a collision-limit estimate on ωB97M(2)//PBE0-D3(BJ) predicts that the gas-phase reaction [LiCl]2 → 2 LiCl (remark: not checked against measurements) has a log10 of the upper-bound first-order rate constant (s⁻¹) in the high-pressure limit at 200 °C of -6.5, a log10 of the upper-bound first-order rate constant (s⁻¹) in the high-pressure limit at 300 °C of -2.6 and a log10 of the upper-bound first-order rate constant (s⁻¹) in the high-pressure limit at 400 °C of 0.2.

a collision-limit estimate on PBE0-D3(BJ) gives the gas-phase reaction GaF3(PH3) → GaF3 + PH3 (remark: not checked against measurements) a log10 of the upper-bound first-order rate constant (s⁻¹) in the high-pressure limit at 200 °C of 7.2, a log10 of the upper-bound first-order rate constant (s⁻¹) in the high-pressure limit at 300 °C of 8.8 and a log10 of the upper-bound first-order rate constant (s⁻¹) in the high-pressure limit at 400 °C of 10.0.

a collision-limit estimate on ωB97M(2)//PBE0-D3(BJ) gives the gas-phase reaction SnH2(C2H4) → SnH2 + C2H4 (remark: not checked against measurements) a log10 of the upper-bound first-order rate constant (s⁻¹) in the high-pressure limit at 200 °C of 10.9, a log10 of the upper-bound first-order rate constant (s⁻¹) in the high-pressure limit at 300 °C of 11.9 and a log10 of the upper-bound first-order rate constant (s⁻¹) in the high-pressure limit at 400 °C of 12.6.

a collision-limit estimate on PBE0-D3(BJ) gives the gas-phase reaction BH2(iPr) → BH2 + iPr (remark: not checked against measurements) a log10 of the upper-bound first-order rate constant (s⁻¹) in the high-pressure limit at 200 °C of -24.9, a log10 of the upper-bound first-order rate constant (s⁻¹) in the high-pressure limit at 300 °C of -17.3 and a log10 of the upper-bound first-order rate constant (s⁻¹) in the high-pressure limit at 400 °C of -11.9.

a collision-limit estimate on ωB97M(2)//PBE0-D3(BJ) gives the gas-phase reaction CoI(CO)4 → Co(CO)4 + I (remark: not checked against measurements; far from the other functionals) a log10 of the upper-bound first-order rate constant (s⁻¹) in the high-pressure limit at 200 °C of -4.2, a log10 of the upper-bound first-order rate constant (s⁻¹) in the high-pressure limit at 300 °C of -0.5 and a log10 of the upper-bound first-order rate constant (s⁻¹) in the high-pressure limit at 400 °C of 2.1.

a collision-limit estimate on CCSD(T)//PBE0-D3(BJ) predicts that the gas-phase reaction COF2 → COF + F (remark: not checked against measurements) has a log10 of the upper-bound first-order rate constant (s⁻¹) in the high-pressure limit at 200 °C of -37.7, a log10 of the upper-bound first-order rate constant (s⁻¹) in the high-pressure limit at 300 °C of -28.0 and a log10 of the upper-bound first-order rate constant (s⁻¹) in the high-pressure limit at 400 °C of -21.2.

a collision-limit estimate on CCSD(T)//PBE0-D3(BJ) predicts that the gas-phase reaction Ge(iPr)4 → Ge(iPr)3 + iPr (remark: not checked against measurements) has a log10 of the upper-bound first-order rate constant (s⁻¹) in the high-pressure limit at 200 °C of -12.1, a log10 of the upper-bound first-order rate constant (s⁻¹) in the high-pressure limit at 300 °C of -6.3 and a log10 of the upper-bound first-order rate constant (s⁻¹) in the high-pressure limit at 400 °C of -2.2.

a collision-limit estimate on CCSD(T)//PBE0-D3(BJ) predicts that the gas-phase reaction SeHEt → SeH + Et (remark: not checked against measurements) has a log10 of the upper-bound first-order rate constant (s⁻¹) in the high-pressure limit at 200 °C of -10.8, a log10 of the upper-bound first-order rate constant (s⁻¹) in the high-pressure limit at 300 °C of -5.8 and a log10 of the upper-bound first-order rate constant (s⁻¹) in the high-pressure limit at 400 °C of -2.3.

a collision-limit estimate on PBE0-D3(BJ) gives the gas-phase reaction [Zr(NH2)4]2 → 2 Zr(NH2)4 (remark: not checked against measurements) a log10 of the upper-bound first-order rate constant (s⁻¹) in the high-pressure limit at 200 °C of 4.6, a log10 of the upper-bound first-order rate constant (s⁻¹) in the high-pressure limit at 300 °C of 7.5 and a log10 of the upper-bound first-order rate constant (s⁻¹) in the high-pressure limit at 400 °C of 9.5.

a collision-limit estimate on CCSD(T)//PBE0-D3(BJ) gives the gas-phase reaction Mo(C2H4)(CO)5 → Mo(CO)5 + C2H4 (remark: not checked against measurements) a log10 of the upper-bound first-order rate constant (s⁻¹) in the high-pressure limit at 200 °C of 4.7, a log10 of the upper-bound first-order rate constant (s⁻¹) in the high-pressure limit at 300 °C of 7.0 and a log10 of the upper-bound first-order rate constant (s⁻¹) in the high-pressure limit at 400 °C of 8.6.

a collision-limit estimate on r²SCAN-D4//PBE0-D3(BJ) gives the gas-phase reaction WCl5(NEtMe) → WCl5 + NEtMe (remark: not checked against measurements; spin-orbit coupling is treated only roughly) a log10 of the upper-bound first-order rate constant (s⁻¹) in the high-pressure limit at 200 °C of -3.1, a log10 of the upper-bound first-order rate constant (s⁻¹) in the high-pressure limit at 300 °C of 0.8 and a log10 of the upper-bound first-order rate constant (s⁻¹) in the high-pressure limit at 400 °C of 3.6.

a collision-limit estimate on r²SCAN-D4//PBE0-D3(BJ) gives the gas-phase reaction GaMe2(OAc) → GaMe2 + OAc (remark: not checked against measurements) a log10 of the upper-bound first-order rate constant (s⁻¹) in the high-pressure limit at 200 °C of -30.4, a log10 of the upper-bound first-order rate constant (s⁻¹) in the high-pressure limit at 300 °C of -21.7 and a log10 of the upper-bound first-order rate constant (s⁻¹) in the high-pressure limit at 400 °C of -15.6.